PBEsol + dilute-defect thermodynamics gives the Ta self-interstitial (Ta(i)) in tantalum disilicide (TaSi2) (P6_222, no. 180) (Ta-Si dumbbell on Si's site, oriented about ⟨1-22⟩) (remark: not checked against measurements) an effective formation energy at 300 °C in the stoichiometric crystal of 6.84 eV, an E_f^eff (300 °C, 0.2 at.% excess Si) of 8.96 eV and an E_f^eff (300 °C, 0.2 at.% excess Ta) of 4.71 eV.
r2SCAN + dilute-defect thermodynamics predicts that a missing Al atom (v(Al)) in AlZr3 (Pm-3m, no. 221) (remark: this method missed its lab check on diffusion in compounds) has an effective formation energy at 300 °C in the stoichiometric crystal of 2.39 eV, an E_f^eff (300 °C, 0.2 at.% excess Al) of 3.04 eV and an E_f^eff (300 °C, 0.2 at.% excess Zr) of 1.75 eV.
r2SCAN + dilute-defect thermodynamics gives a missing Ca atom (v(Ca)) in calcium monosilicide (CaSi) (Cmcm, no. 63) (remark: this method missed its lab check on diffusion in compounds; uses lower magnetic states in which it wasn't relaxed) an effective formation energy at 300 °C in the stoichiometric crystal of 1.41 eV, an E_f^eff (300 °C, 0.2 at.% excess Ca) of 2.81 eV and an E_f^eff (300 °C, 0.2 at.% excess Si) of 0.24 eV.
r2SCAN + dilute-defect thermodynamics predicts that the Ca self-interstitial (Ca(i)) in CaAl4 (I4/mmm, no. 139) (Ca-Ca dumbbell on Ca's site, oriented about ⟨001⟩) (remark: not checked against measurements) has an effective formation energy at 300 °C in the stoichiometric crystal of 3.89 eV, an E_f^eff (300 °C, 0.2 at.% excess Al) of 4.66 eV and an E_f^eff (300 °C, 0.2 at.% excess Ca) of 1.61 eV.
PBEsol + dilute-defect thermodynamics predicts that a missing Mo atom (v(Mo)) in MoAl5 (R-3c, no. 167) (remark: the same calculation in r2SCAN missed its lab check on diffusion in compounds) has an effective formation energy at 300 °C in the stoichiometric crystal of 1.23 eV, an E_f^eff (300 °C, 0.2 at.% excess Al) of 0.48 eV and an E_f^eff (300 °C, 0.2 at.% excess Mo) of 3.07 eV.
RPBE + dilute-defect thermodynamics predicts that Zr_Al–Al_i complex in AlZr (Cmcm, no. 63) (lowest such form found) (remark: not checked against measurements) has an effective formation energy at 300 °C in the stoichiometric crystal of 3.31 eV, an E_f^eff (300 °C, 0.2 at.% excess Al) of 3.92 eV and an E_f^eff (300 °C, 0.2 at.% excess Zr) of 2.71 eV.
r2SCAN + dilute-defect thermodynamics predicts that a missing Ni atom (v(Ni)) in Al3Ni5 (Cmmm, no. 65) (site of multiplicity 4 and symmetry 2mm, with the a axis shorter than b) (remark: this method missed its lab check on diffusion in compounds) has an effective formation energy at 300 °C in the stoichiometric crystal of 1.07 eV, an E_f^eff (300 °C, 0.2 at.% excess Al) of 0.91 eV and an E_f^eff (300 °C, 0.2 at.% excess Ni) of 1.23 eV.
RPBE + dilute-defect thermodynamics predicts that interstitial Si in RhSi (P213) (Si-Si dumbbell on Si's site, lowest such form found) (remark: not checked against measurements) has an effective formation energy at 300 °C in the stoichiometric crystal of 5.06 eV, an E_f^eff (300 °C, 0.2 at.% excess Rh) of 6.06 eV and an E_f^eff (300 °C, 0.2 at.% excess Si) of 4.04 eV.
RPBE + dilute-defect thermodynamics predicts that antisite Pd on the Al sublattice (Pd(Al)) in Al3Pd2 (P-3m1, no. 164) (site of multiplicity 1 and symmetry -3m.) (remark: not checked against measurements) has an effective formation energy at 300 °C in the stoichiometric crystal of 2.62 eV, an E_f^eff (300 °C, 0.2 at.% excess Al) of 3.12 eV and an E_f^eff (300 °C, 0.2 at.% excess Pd) of 1.79 eV.
r2SCAN + dilute-defect thermodynamics predicts that Hf on Al's site in Al3Hf (I4/mmm) (site of multiplicity 2 and symmetry 4/mmm, D022 structure) (remark: not checked against measurements) has an effective formation energy at 300 °C in the stoichiometric crystal of 0.96 eV, an E_f^eff (300 °C, 0.2 at.% excess Al) of 3.28 eV and an E_f^eff (300 °C, 0.2 at.% excess Hf) of 0.00 eV.
PBEsol + dilute-defect thermodynamics predicts that Zr on Si's site paired with interstitial Si in ZrSi (Cmcm) (lowest such form found) (remark: not checked against measurements) has an effective formation energy at 300 °C in the stoichiometric crystal of 8.00 eV, an E_f^eff (300 °C, 0.2 at.% excess Si) of 9.48 eV and an E_f^eff (300 °C, 0.2 at.% excess Zr) of 5.56 eV.
RPBE + dilute-defect thermodynamics gives the Si self-interstitial (Si(i)) in dipalladium silicide (Pd2Si) (P-62m, no. 189) (Si-Si dumbbell on Si's site, oriented about ⟨001⟩) (remark: not checked against measurements; the crystal distorts easily, so it may depend on the cell; may depend on the cell's size) an effective formation energy at 300 °C in the stoichiometric crystal of 0.55 eV, an E_f^eff (300 °C, 0.2 at.% excess Pd) of 1.51 eV and an E_f^eff (300 °C, 0.2 at.% excess Si) of 0.00 eV.
RPBE + dilute-defect thermodynamics predicts that the Si self-interstitial (Si(i)) in Rh2Si (Pnma, no. 62) (Si-Si dumbbell on Si's site, lowest such form found) (remark: not checked against measurements) has an effective formation energy at 300 °C in the stoichiometric crystal of 3.87 eV, an E_f^eff (300 °C, 0.2 at.% excess Rh) of 4.76 eV and an E_f^eff (300 °C, 0.2 at.% excess Si) of 2.18 eV.
r2SCAN + dilute-defect thermodynamics predicts that the Si self-interstitial (Si(i)) in pentatungsten trisilicide (W5Si3) (I4/mcm, no. 140) (in an open site, not as a dumbbell, lowest such form found) (remark: not checked against measurements) has an effective formation energy at 300 °C in the stoichiometric crystal of 5.44 eV, an E_f^eff (300 °C, 0.2 at.% excess Si) of 4.60 eV and an E_f^eff (300 °C, 0.2 at.% excess W) of 5.75 eV.
r2SCAN + dilute-defect thermodynamics predicts that Al on Ti's site in Al3Ti (I4/mmm) (D022 structure) (remark: not checked against measurements; uses lower magnetic states in which it wasn't relaxed) has an effective formation energy at 300 °C in the stoichiometric crystal of 1.34 eV, an E_f^eff (300 °C, 0.2 at.% excess Al) of 0.00 eV and an E_f^eff (300 °C, 0.2 at.% excess Ti) of 2.68 eV.
r2SCAN + dilute-defect thermodynamics predicts that a missing Y atom (v(Y)) in yttrium monosilicide (YSi) (Cmcm, no. 63) (remark: this method missed its lab check on diffusion in compounds; uses lower magnetic states in which it wasn't relaxed) has an effective formation energy at 300 °C in the stoichiometric crystal of 2.08 eV, an E_f^eff (300 °C, 0.2 at.% excess Si) of 0.71 eV and an E_f^eff (300 °C, 0.2 at.% excess Y) of 4.16 eV.
r2SCAN + dilute-defect thermodynamics predicts that a missing Mo atom (v(Mo)) in pentamolybdenum trisilicide (Mo5Si3) (I4/mcm, no. 140) (site of multiplicity 4 and symmetry -42m) (remark: this method missed its lab check on diffusion in compounds) has an effective formation energy at 300 °C in the stoichiometric crystal of 1.12 eV, an E_f^eff (300 °C, 0.2 at.% excess Mo) of 1.55 eV and an E_f^eff (300 °C, 0.2 at.% excess Si) of 0.48 eV.
r2SCAN + dilute-defect thermodynamics predicts that Si on Mo's site paired with interstitial Mo in Mo3Si (Pm-3n) (lowest such form found) (remark: not checked against measurements) has an effective formation energy at 300 °C in the stoichiometric crystal of 6.46 eV, an E_f^eff (300 °C, 0.2 at.% excess Mo) of 7.90 eV and an E_f^eff (300 °C, 0.2 at.% excess Si) of 5.02 eV.
r2SCAN + dilute-defect thermodynamics gives Ni vacancy in NiSi (Pnma) (remark: this method missed its lab check on diffusion in compounds) an effective formation energy at 300 °C in the stoichiometric crystal of 1.34 eV, an E_f^eff (300 °C, 0.2 at.% excess Ni) of 2.22 eV and an E_f^eff (300 °C, 0.2 at.% excess Si) of 0.11 eV.
RPBE + dilute-defect thermodynamics gives a missing Hf atom (v(Hf)) in dihafnium silicide (Hf2Si) (I4/mcm, no. 140) (remark: the same calculation in r2SCAN missed its lab check on diffusion in compounds) an effective formation energy at 300 °C in the stoichiometric crystal of 3.63 eV, an E_f^eff (300 °C, 0.2 at.% excess Hf) of 4.84 eV and an E_f^eff (300 °C, 0.2 at.% excess Si) of 2.81 eV.
PBEsol + dilute-defect thermodynamics predicts that antisite Si on the Ti sublattice (Si(Ti)) in titanium disilicide (TiSi2) (Cmcm, no. 63) (remark: not checked against measurements) has an effective formation energy at 300 °C in the stoichiometric crystal of 2.60 eV, an E_f^eff (300 °C, 0.2 at.% excess Si) of 1.02 eV and an E_f^eff (300 °C, 0.2 at.% excess Ti) of 4.86 eV.
r2SCAN + dilute-defect thermodynamics gives Sc on Al's site in Al2Sc (Fd-3m) (remark: not checked against measurements) an effective formation energy at 300 °C in the stoichiometric crystal of 1.59 eV, an E_f^eff (300 °C, 0.2 at.% excess Al) of 3.18 eV and an E_f^eff (300 °C, 0.2 at.% excess Sc) of 0.00 eV.
PBEsol + dilute-defect thermodynamics gives Y_Al–Al_i complex in YAl3 (P6_3/mmc, no. 194) (lowest such form found) (remark: not checked against measurements) an effective formation energy at 300 °C in the stoichiometric crystal of 5.03 eV, an E_f^eff (300 °C, 0.2 at.% excess Al) of 6.23 eV and an E_f^eff (300 °C, 0.2 at.% excess Y) of 3.15 eV.
RPBE + dilute-defect thermodynamics gives the Re self-interstitial (Re(i)) in ReAl6 (Cmcm, no. 63) (Re-Al dumbbell on Al's site, lowest such form found) (remark: not checked against measurements) an effective formation energy at 300 °C in the stoichiometric crystal of 2.79 eV, an E_f^eff (300 °C, 0.2 at.% excess Al) of 3.79 eV and an E_f^eff (300 °C, 0.2 at.% excess Re) of 1.22 eV.
RPBE + dilute-defect thermodynamics predicts that interstitial Ru in RuSi (Pm-3m) (Ru-Ru dumbbell on Ru's site, oriented about ⟨110⟩) (remark: not checked against measurements) has an effective formation energy at 300 °C in the stoichiometric crystal of 7.44 eV, an E_f^eff (300 °C, 0.2 at.% excess Ru) of 6.78 eV and an E_f^eff (300 °C, 0.2 at.% excess Si) of 8.10 eV.
RPBE + dilute-defect thermodynamics gives a missing La atom (v(La)) in LaAl2 (Fd-3m, no. 227) (remark: the same calculation in r2SCAN missed its lab check on diffusion in compounds) an effective formation energy at 300 °C in the stoichiometric crystal of 1.25 eV, an E_f^eff (300 °C, 0.2 at.% excess Al) of 0.22 eV and an E_f^eff (300 °C, 0.2 at.% excess La) of 2.42 eV.
PBEsol + dilute-defect thermodynamics predicts that the Sc self-interstitial (Sc(i)) in scandium trialuminide (Al3Sc) (Pm-3m, no. 221) (in an open site, not as a dumbbell, lowest such form found) (remark: not checked against measurements) has an effective formation energy at 300 °C in the stoichiometric crystal of 4.48 eV, an E_f^eff (300 °C, 0.2 at.% excess Al) of 5.76 eV and an E_f^eff (300 °C, 0.2 at.% excess Sc) of 3.24 eV.
PBEsol + dilute-defect thermodynamics gives a missing Al atom (v(Al)) in NiAl3 (Pnma, no. 62) (site of multiplicity 4 and symmetry .m.) (remark: the same calculation in r2SCAN missed its lab check on diffusion in compounds) an effective formation energy at 300 °C in the stoichiometric crystal of 1.59 eV, an E_f^eff (300 °C, 0.2 at.% excess Al) of 1.94 eV and an E_f^eff (300 °C, 0.2 at.% excess Ni) of 1.33 eV.
PBEsol + dilute-defect thermodynamics gives Zr_Si–Si_i complex in zirconium disilicide (ZrSi2) (Cmcm, no. 63) (lowest such form found) (remark: not checked against measurements) an effective formation energy at 300 °C in the stoichiometric crystal of 6.26 eV, an E_f^eff (300 °C, 0.2 at.% excess Si) of 7.47 eV and an E_f^eff (300 °C, 0.2 at.% excess Zr) of 3.75 eV.
r2SCAN + dilute-defect thermodynamics predicts that a missing Zr atom (v(Zr)) in dizirconium silicide (Zr2Si) (I4/mcm, no. 140) (remark: this method missed its lab check on diffusion in compounds; uses lower magnetic states in which it wasn't relaxed) has an effective formation energy at 300 °C in the stoichiometric crystal of 3.82 eV, an E_f^eff (300 °C, 0.2 at.% excess Si) of 2.98 eV and an E_f^eff (300 °C, 0.2 at.% excess Zr) of 4.98 eV.
RPBE + dilute-defect thermodynamics predicts that antisite Cu on the Al sublattice (Cu(Al)) in Al3Cu2 (P-3m1, no. 164) (site of multiplicity 2 and symmetry 3m.) (remark: not checked against measurements) has an effective formation energy at 300 °C in the stoichiometric crystal of 0.16 eV, an E_f^eff (300 °C, 0.2 at.% excess Al) of 0.18 eV and an E_f^eff (300 °C, 0.2 at.% excess Cu) of 0.15 eV.
RPBE + dilute-defect thermodynamics gives interstitial Au in AuAl2 (Fm-3m) (in an open site, not as a dumbbell, lowest such form found) (remark: not checked against measurements) an effective formation energy at 300 °C in the stoichiometric crystal of 1.30 eV, an E_f^eff (300 °C, 0.2 at.% excess Al) of 2.08 eV and an E_f^eff (300 °C, 0.2 at.% excess Au) of 0.53 eV.